DFT results

Compound; System; Method; Remark; Stable defect charge from VBM to CBM of amorphous Si3N4 [e]
a Si dangling bond (backed by three N) with added Br near the interface of SiO2 on Si3N4; 6.8 Å into the amorphous Si3N4 from interface 1; r2SCAN; "one site in one model; shallow levels aren't counted; a lower structure may be missing"; 0.00